{"compound": "rutile GeO₂", "space_group": "#136", "system": "substitutional F impurity at the O site (FO), charge state +1, free-carrier scattering neglected, defect concentration 1 × 10²⁰ cm⁻³, directionally averaged", "method": "r²SCAN + T-matrix and Boltzmann transport", "remark": "this method missed its lab check on dopants that give free carriers; the defect's scattering is probably a little low", "LTC at 300 K with a 20 nm boundary MFP [W m⁻¹ K⁻¹]": 14.3, "LTC at 300 K with a 100 nm boundary MFP [W m⁻¹ K⁻¹]": 25.7, "LTC at 300 K with a 1000 nm boundary MFP [W m⁻¹ K⁻¹]": 39.4}
{"compound": "a free-standing (011) film of 8 cation layers cut from monoclinic (P21/c) ZrO2", "system": "with 3 × (O replaced by NH) on each face per 38 Å² cell", "method": "r²SCAN+rVV10", "remark": "not checked against measurements", "effective co-ordination number of cation layer 1, counting inwards from each face and averaging the two": 5.3, "effective co-ordination number of cation layer 2, counting inwards from each face and averaging the two": 6.3, "effective co-ordination number of cation layer 3, counting inwards from each face and averaging the two": 6.7, "effective co-ordination number of cation layer 4, counting inwards from each face and averaging the two": 6.7}
{"compound": "COOH* on O-precovered Ru(0001), 11.8 O nm⁻²", "system": "surface cell area 1.02 nm²", "method": "rev-vdW-DF2", "minimum adsorbate–surface O–Ru distance [Å]": 2.12, "minimum adsorbate–surface C–Ru distance [Å]": 2.08, "maximum O-C bond length within the adsorbate [Å]": 1.31, "O-H bond length of the adsorbed species [Å]": 0.99}
{"compound": "Si(100)-(2×1) surface with all dimers doubly occupied by H (one per dimer atom)", "system": "recoil ejection of Si from the surface, kick along the outward normal to the Si atom, which has 4 Si-Si bonds to the surface and lies 2.61 Å below the highest atom, 1.18 nm² cell at 0 K", "method": "r²SCAN molecular dynamics", "remark": "this method missed its lab check on differences between elements' cohesive energies; it passes close to another atom", "threshold recoil energy E_th [eV]": 12.0, "recoil threshold in units of the frozen-atom removal energy": 1.32}
{"compound": "M-phase (P21/c) HfO₂ (1̄11) film with 5 layers of metal ions and vacuum on both sides", "system": "surface loading of 1 NH₃ for every 44 Å² of each face", "method": "LDA on r²SCAN+rVV10 geometries", "remark": "not checked against measurements; sensitive to the arrangement of H", "absolute vacuum-level difference between the two surfaces [eV]": 0.00}
{"compound": "pristine Mo(110) compared with an amorphous Si₃N₄ surface carrying 4.3 NH₂ and 4.3 NH groups per nm²", "system": "initial uptake of MoOF4 after the inhibitor bis(dimethylamino)dimethylsilane (100 Pa; a full layer wherever it stays), precursor pressure of 10 Pa", "method": "transition-state theory on r²SCAN+rVV10 (no better than guessing on published processes)", "remark": "this method missed its lab check on sticking probabilities; first steps on ideal surfaces, not a film's selectivity; one patch of a glass that a learned potential made; the slab has a lower form; this approach missed its lab check on selectivity; uptake on Mo(110) is rough", "log10(R_Mo(110)/R_Si₃N₄) for uptake at 250 °C": 0.0, "log10(R_Mo(110)/R_Si₃N₄) for uptake at 400 °C": 0.0, "log10(R_Mo(110)/R_Si₃N₄) for uptake at 550 °C": 0.1}
{"compound": "an extra P atom in amorphous WN", "system": "relaxed from the largest voids, mean over sites", "method": "PBEsol on r²SCAN geometries", "remark": "the same calculation in r2SCAN missed its lab check; a learned potential made the glass; the glass settled further at some sites; some hops don't start from their lowest state; other atoms move most in some hops; single hops understate the barrier to diffusion", "migration barrier of the lowest-energy single hop, relative to its starting site [eV]": 1.41, "saddle-point solution energy of the lowest-barrier hop vs. bulk P [eV]": 1.75}
{"compound": "Ge(100)-(2×1) with 0.5 ML SH and 0.5 ML H (one of each on every dimer, SH all on one side of the row)", "system": "band of the S-H stretch of SH bonded to Ge (4 modes per cell), cell area 1.3 nm²", "method": "rev-vdW-DF2", "intensity-weighted band centre (harmonic) [cm-1]": 2480}
{"compound": "amorphous InGaZnO₄ with a low mass density of 5.53 g cm⁻³", "system": "In atom (neighbours O at 2.08, 2.10, 2.14 and 2.24 Å; nearest metal In at 3.26 Å; 2.17 Å from the defect) at an O vacancy (charge +1; the missing O was bonded to 2 In and 2 Zn; nearest metals In at 1.9 Å, In at 2.2 Å, Zn at 2.4 Å, Zn at 3.1 Å and Zn at 3.6 Å)", "method": "LAK on r²SCAN geometries", "remark": "not checked against measurements; a learned potential made the glass; the isotropic part lacks core polarization; this form is never the stable one in HSE06", "¹¹⁵In isotropic hyperfine coupling constant [MHz]": 951, "¹¹⁵In hyperfine interaction along the principal axis of weakest coupling [MHz]": 927, "principal hyperfine parameter A_ii of ¹¹⁵In (second largest in magnitude) [MHz]": 933, "strongest principal hyperfine coupling to the indium-115 nucleus [MHz]": 992}
{"compound": "the aqueous cleavage of the Ge-Ge bond of Ge(GeH3)2(OH)-GeH3 (a cluster model of germanium) by HF", "system": "3 further explicit waters, etchant at 1 mol/L, direct path with no adduct", "method": "ωB97M-V/SMD//B3LYP-D4", "remark": "this method missed its lab check; the change with temperature is unreliable; ωB97M-V's barriers for Ge and SiGe are far above those from measured etch rates", "Gibbs free energy barrier at 80 °C (largest rise from the reactants or any preceding minimum) [kJ mol⁻¹]": 146.0, "log10 of the reaction rate per bond in 1/s from the Eyring equation at 80 °C with 1 M etchant": -8.7}
{"compound": "supported Pt_3 cluster on 1L HfS₂ (1T polytype)", "system": "most stable isomer identified, with any surface reaction", "method": "r²SCAN+rVV10", "remark": "it reacts with the surface, and a lower structure may well be missing", "shortest Pt-Pt distance in the cluster [Å]": 2.76, "d_min(S_surf) [Å]": 2.33, "overall charge state of the cluster from Bader charge analysis [e]": -0.75, "m_s of the cluster (Hirshfeld, net) [μ_B]": 0.0, "cluster–substrate binding energy excluding the relaxation of the detached cluster (positive = bound) [eV]": 8.53}
{"compound": "Ta", "space_group": "#229", "system": "tensile axis ∥ [111], all other σ_ij = 0", "method": "GGA-PBEsol", "remark": "the same calculation in r2SCAN missed its lab check; in r2SCAN an instability sets in before the peak", "theoretical tensile strength, taken at the first true-stress peak [GPa]": 30.2}